Compound	Space group	Method	MLIP-relaxed volume [A^3/atom]	Formation energy ΔEf with structures relaxed and evaluated by a machine-learned interatomic potential [eV per atom]	Energy relative to competing phases from a machine-learning potential at its own optimized geometries [meV atom⁻¹]
Th₂Ta₂Fe₁₅	R-3m, no. 166	the learned potential PET-OMATPES, at its own relaxed structure and not DFT's	14.59	0.021	49
NaBaF₃	R-3c, no. 167	the learned potential PET-MAD, at its own relaxed structure and not DFT's	15.40	-3.667	48